Simulation summary

We ran r2SCAN+rVV10 on vacancy-compensated Tb-doped Pca2₁ ZrO2, Tb on 18.8% of cation sites and vacancies on 4.69% of O sites (0 GPa, Zr26Tb6O61 quasirandom supercell, single configuration) (remark: the polar phase is strongly distorted; a more distorted form of the stress-free polar phase is lower) and found that its ECN(Tb) is 6.4, its mean bond length at Tb sites is 2.299 Å, its ECN(Zr) is 6.5, its mean bond length at Zr sites is 2.144 Å, its ECN(O) is 3.4 and its mean bond length at O sites is 2.163 Å.